monoclinic Hg2 Se3 Te1 Zn2 (Pm); mBJ; electron effective mass: 0.10 electron masses
Ba3RhO6 (C2/m); HSE12s (remark: not the ground state); calculated band gap: 1.09 eV